Computed values

monoclinic ZrO$_{2}$, Mg-for-Zr substitution adjacent to an interstitial H atom | PBE0 (remark: the host may rearrange around Mg_Zr–H_i(+1)) | pairing energy (positive if bound) for $\mathrm{Mg_{Zr}}^{0}$ + $\mathrm{H_{i}}^{1+}$ ⇌ ($\mathrm{Mg_{Zr}}$-$\mathrm{H_{i}}$)$^{1+}$ 0.43 eV
Mg$_{2}$SnSiP$_{4}$ (#82), vacancy on the P sublattice | DD-RSH-CAM | (3+/2+) defect level above the top of the valence band 0.26 eV | (3+/2+) defect level below the bottom of the conduction band 2.24 eV | (2+/1+) defect level above the top of the valence band 0.27 eV | (2+/1+) defect level below the bottom of the conduction band 2.23 eV | (1+/0) defect level above the top of the valence band 1.33 eV | (1+/0) defect level below the bottom of the conduction band 1.16 eV
bixbyite In2O3 (Ia-3), C on O's site next to interstitial H | HSE06 (remark: the host may rearrange around C_O–H_i(+5); C_O–H_i(+5) may not be converged) | μ$_{spin}$(q = +5) 0 Bohr magnetons
PrZn11 (I41/amd), neutral Pr vacancy, Pr-rich | r2SCAN | E$_{form}$ 3.45 eV
NaBr·2H$_{2}$O (#14), Br interstitial, in the growth that favours it most | r2SCAN+rVV10 with HSE06 band edges | E$_{form}$ at the VBM (q = +1) 0.55 eV | E$_{form}$ at the VBM (q = 0) 2.37 eV | E$_{form}$ at the VBM (q = -1) 4.47 eV
(10$\bar{1}$0) BiRhGeO$_{6}$ surface (#163), top layer Ge (out of RhGe), then half a plane of O, half a plane of O, Rh (out of RhGe) and Bi$_{2}$O$_{4}$ | r2SCAN | vacuum work function 6.54 eV
wurtzite GaSb (P63mc), (11-20) surface, ending in GaSb over GaSb | r2SCAN+rVV10 | mean in-plane tensile surface stress 0.3 N/m
(1 1 $\bar{1}$) Ba$_{5}$CrN$_{5}$ surface (#12), top layer N, then 2 Ba | r2SCAN+rVV10 | vacuum work function 2.53 eV
CuHg$_{2}$GaS$_{4}$ (#82), Si-for-Ga substitution, in the growth that favours it most | r2SCAN with HSE06 band edges | formation energy with the Fermi level at midgap -0.13 eV
Ruddlesden–Popper Sr$_{3}$Ti$_{2}$O$_{7}$ (#139), La-for-Sr substitution, site 4e at 0 0 0.18 | HSE06 | (1+/0) defect level above the top of the valence band 3.46 eV | (1+/0) defect level below the bottom of the conduction band 0.00 eV
(1 0 1) AgMg$_{2}$GaSe$_{4}$ surface (#121), top layer half a plane of Ag, then Se, from the bulk band edges | r2SCAN+rVV10 | E$_{vac}$ − E$_{VBM}$ 5.98 eV
Lu2RuSnO7 (Fd-3m, no. 227), random solid solution | r2SCAN | volume 12.0 A^3/atom